With DFT-PBEsol, we obtain for a GaAl2PSb2(100) slab (Imm2, #44) (t_film = 6.3 Å) a surface energy of 0.68 J/m².